Computed values

compound, space group, system, theory, theoretical energy separation between the highest filled and lowest empty states [eV]
TaAs, I41md, "neutral Ta antisite on the As site, supercell size: 36 atoms", GGA-PBE, 0.000